DFT results

Within DD-PBE0 on HSE06 geometries, the S-S pair (S_P–S_P) in 3C-gallium phosphide (charge +1, spin 1/2, about C2v symmetry, nucleus: S with 4 Ga at 2.38 to 2.53 Å, part of the defect, 2.53 Å from the atom with the most spin, mean of 2 alike) (remark: this charge is never the stable one) is found to have an e²Qq/h of ³³S of 5.72 MHz and a site spin magnetisation (Voronoi-cell integration) of 0.099 electrons.